DFT results

rev-vdW-DF2//r2SCAN+rVV10 predicts that the etch step (*Si)SiBr3 + Cl2(g) → *SiCl + SiBr3Cl(g) (Cl2 breaking the last Si-Si back bond; once the site has reacted with 2 Br2) on dimerized Si(100)-(2×1) with one terminal Si-Br bond per dimer atom (lateral cell size: 1.18 nm²) (remark: not checked against measurements; includes the strain of a crowded layer; may include the relief of strain in an etched pit) has a reaction energy (from the separated reactants to the separated products) of -4.80 eV.
r2SCAN+rVV10 predicts that the ligand transfer O* + MoF6 → O-MoF5* + F*, which hands F to a top In atom (originally bonded to 5 O) on clean bixbyite In2O3(111) (in-plane supercell area: 1.78 nm2) (remark: not checked against measurements; a halogen has also taken the site of a surface O) has a reaction energy (from the separated reactants to the product, at the best site found) of -3.49 eV.
r2SCAN+rVV10//rev-vdW-DF2 gives the reaction AlH(CH3)2Cl* → AlH(CH3)Cl* + CH3* on Al/Cu-terminated θ-CuAl2(101) (remark: this method puts whole depositions too far uphill; a bond is so stretched that an adsorbate may be little more than its pieces) a reaction energy (each species adsorbed separately) of 0.06 eV.
r2SCAN+rVV10//rev-vdW-DF2 gives the reaction Hf(MeCp)2(NH2)* → Hf(MeCp)(NH2)* + (MeCp)* on Hf/N-terminated HfN(100) (remark: this method puts whole depositions too far uphill) a reaction energy (each species adsorbed separately) of -0.58 eV.
rev-vdW-DF2 gives *Al(CH3)3 → *Al(CH3)2 + *CH3 on the Al-terminated (10-11) facet of Ni2Al3 (remark: this method puts whole depositions too far uphill) a reaction energy (each species adsorbed separately) of -0.58 eV.
r2SCAN on r2SCAN+rVV10 geometries predicts that the reaction Sc-O + HF → Sc-F + H-O of one molecule with one Sc-O bond in Sc2O3 with an amorphous structure (single representative site, r(Sc–O) = 2.04 Å, 5 O on the attacked Sc, 4 Sc on the leaving O, angles to the bond 88°/89°/134°) (remark: the same calculation in r2SCAN+rVV10 missed its lab check on reaction energies; a learned potential made the glass; other bonds change too; the search is unsure in glasses with a metal; the molecule falls apart with no barrier; the attacked bond doesn't fully break) has a reaction energy (from the free gas and the empty glass, negative if favourable) of -0.63 eV.
RPBE//rev-vdW-DF2 gives Si2H6* → SiH3SiH2* + H* on Ir(211) with 1.6 hfac ligands per nm² preadsorbed (1.82 nm² cell, hfac: hexafluoroacetylacetonate) (remark: not checked against measurements; it may split as it lands; a bond is so stretched that an adsorbate may be little more than its pieces) a reaction energy (each species adsorbed separately) of -2.31 eV.
rev-vdW-DF2 predicts that scission of surface-bound SiH(CH3)3 into surface-bound SiH(CH3)2 and CH3 on Pt(111) (remark: not checked against measurements) has a reaction energy (each species adsorbed separately) of -1.01 eV.
optB88-vdW//rev-vdW-DF2 predicts that SiHCl3* → SiHCl2* + Cl* on I-precovered, Si-terminated TaSi2(10-12) (6.5 I/nm²) (periodic surface cell of 1.53 square nanometres) (remark: not checked against measurements; the surface itself rearranges; an adsorbed state may be short-lived; the layer rearranges into a higher form than its reference, and a lower one may exist; the search may have missed a lower arrangement of the layer) has a reaction energy (each species adsorbed separately) of 1.28 eV.
r2SCAN+rVV10 gives the reaction Et* + H* → C2H6 (ligand's removal by adsorbed hydrogen; following C2H6 → Et* + H*) on clean tungsten (110) surface (1.13 nm² simulation cell) (remark: not checked against measurements) a reaction energy (to the separated products) of 1.36 eV, a reaction energy (to the adsorbed products, before desorption) of 1.04 eV and a desorption energy of the gaseous product of 0.32 eV.
r2SCAN on r2SCAN+rVV10 geometries predicts that the reaction P=O + H2 → P(H)-OH of one molecule with one P=O bond in borophosphosilicate glass with three B and two P to 14 Si (modelled as Si28B6P4O75) (at one 1.45 Å bond picked as typical, with the attacked P bonded to O at 1.45, O at 1.56, O at 1.56 and O at 1.58 Å, and the double bond's O to 1 P) (remark: the same calculation in r2SCAN+rVV10 missed its lab check on reaction energies; the glass is a bond-switching model) has a reaction energy (from the free gas and the empty glass, negative if favourable) of 0.82 eV.
RPBE//rev-vdW-DF2 predicts that the reaction RuH2* → RuH* + H* on Al/Ru-terminated RuAl(110) (remark: this method puts whole depositions too far uphill) has a reaction energy (each species adsorbed separately) of -0.28 eV.
rev-vdW-DF2//r2SCAN+rVV10 predicts that the etch step (*Ge)2SiCl2 + Cl(g) → (*Ge)SiCl3 + *Ge• (Cl• breaking the Si-Ge back bond, from the Si side; once the site has reacted with 1 Cl2) on Si0.5Ge0.5(100)-(2×1), with one Cl on each dimer atom (at a site where one Si atom starts bonded to Cl at 2.03, Cl at 2.09, Ge at 2.37, Ge at 2.43 Å, 1.22 nm² cell) (remark: not checked against measurements; includes the strain of a crowded layer; one random arrangement of the alloy; the path was followed in a higher electronic state; without the halogen atom's spin-orbit coupling) has a reaction energy (from the separated reactants to the product) of -2.64 eV.
RPBE//rev-vdW-DF2 gives HCHO* → HCO* + H* on acac-precovered Mo(110) (2.3 acac/nm²) (1.75 nm² cell, acac: acetylacetonate) (remark: not checked against measurements; the layer rearranges into a higher form than its reference, and a lower one may exist; the layer has a lower arrangement that the search missed) a reaction energy (each species adsorbed separately) of -0.50 eV.
optB88-vdW//rev-vdW-DF2 predicts that the cyclo[CH(SiH2)CHCHCHCH]* → cyclo[CH(SiH)CHCHCHCH]* + H* step on tetragonal MoSi2(110) (Mo/Si termination) (remark: not checked against measurements) has a reaction energy (each species adsorbed separately) of 0.12 eV.
HSE06-D3(BJ)//r2SCAN+rVV10 with a ωB97M-V cluster correction gives the reaction Ta-N-H* + Ti(NMe2)4 → Ta-N-Ti(NMe2)3* + HNMe2 (next cycle's ligand exchange; following N-H* + TaCl5 → N-TaCl4* + HCl and then N-TaCl4* + NH3 → N-TaCl3(NH2)* + HCl and then N-TaCl3(NH2)* + NH3 → N-TaCl2(NH2)2* + HCl and then N-TaCl2(NH2)2* + NH3 → N-TaCl(NH2)3* + HCl and then N-TaCl(NH2)3* + NH3 → N-Ta(NH2)4* + HCl; the grafted Ta is bonded to one NH of the surface) on β-Si3N4(0001) surface with 6.0 NH2/nm² and 6.0 NH/nm² (computational cell spanning 1.50 nm^2) (remark: not checked against measurements; other bonds change too) a reaction energy (from the separated reactants to the separated products) of -0.45 eV, a reaction energy (from the separated reactants to the adsorbed products, before desorption) of -1.23 eV and a desorption energy of the gaseous product of 0.78 eV.
rev-vdW-DF2 predicts that SiHCl3* → SiHCl2* + Cl* on NiSi(111) (Ni/Si-terminated) with 1.9 nm⁻² of preadsorbed N,N'-dimethylacetamidinate (1.54 nm² cell, Me-amd: N,N'-dimethylacetamidinate) (remark: not checked against measurements; the layer rearranges into a higher form than its reference, and a lower one may exist; the search may have missed a lower arrangement of the layer) has a reaction energy (each species adsorbed separately) of -1.17 eV.
rev-vdW-DF2 predicts that the reaction SiHCH3* → SiCH3* + H* on Si/Ti-terminated Ti5Si3(0001) (remark: not checked against measurements; the program warned about an electronic state) has a reaction energy (each species adsorbed separately) of -0.84 eV.
r2SCAN+rVV10 predicts that the reaction La-O + H2 → La-H + H-O of one molecule with one La-O bond in LaAlO3 with an amorphous structure (at a representative 2.68 Å La–O bond, with the attacked La coordinated by 6 O, and the leaving O by 1 Al and 3 La at 92°, 100° and 141° to that bond) (remark: this method missed its lab check on reaction energies; a learned potential made the glass; other bonds change too; the search is unsure in glasses with a metal; the attacked bond doesn't fully break) has a reaction energy (from the free gas and the empty glass, negative if favourable) of 1.40 eV.
optB88-vdW//rev-vdW-DF2 predicts that the cleavage of HCOOH* into CHOH* and O* on the (111) face of rhodium predosed with 2.5 Me-amd per square nanometre (1.57 nm² cell, Me-amd: N,N'-dimethylacetamidinate) (remark: not checked against measurements) has a reaction energy (each species adsorbed separately) of 0.26 eV.
PBE0-D3(BJ) on r2SCAN+rVV10 geometries predicts that the reaction Ge-Se + HF → Ge-F + H-Se of one molecule with one Ge-Se bond in GeSe2 with an amorphous structure (site-averaged over 3 representative bonds) (remark: the same calculation in r2SCAN+rVV10 missed its lab check on reaction energies; a learned potential made the glass; at some sites it includes a lasting rearrangement of the glass) has a reaction energy (from the free gas and the empty glass, negative if favourable) of 0.41 eV.
r2SCAN+rVV10//rev-vdW-DF2 gives SiH4* → SiH3* + H* over Si-terminated NbSi2(10-12) in the presence of 7.8 CH3O per nm² (periodic surface cell of 1.53 square nanometres) (remark: not checked against measurements; the surface itself rearranges; an adsorbed state may be short-lived; it may split as it lands; the layer rearranges into a higher form than its reference, and a lower one may exist) a reaction energy (each species adsorbed separately) of 0.02 eV.
rev-vdW-DF2 predicts that CN* → C* + N* on Co/Si-terminated CoSi2(110) (remark: not checked against measurements) has a reaction energy (each species adsorbed separately) of 0.33 eV.
PBE0-D3(BJ) on r2SCAN+rVV10 geometries predicts that the reaction Y-O + NH3 → Y-NH2 + H-O of one molecule with one Y-O bond in Y2O3 with an amorphous structure (one bond selected for low ETS, r = 2.19 Å, CN(attacked Y) = 6 O, CN(leaving O) = 3 Y, θ(Y–O–Y) = 113° and 124° relative to the bond) (remark: the same calculation in r2SCAN+rVV10 missed its lab check on reaction energies; a learned potential made the glass; other bonds change too; the search is unsure in glasses with a metal; the attacked bond doesn't fully break; includes a lasting rearrangement of the glass) has a reaction energy (from the free gas and the empty glass, negative if favourable) of -0.51 eV.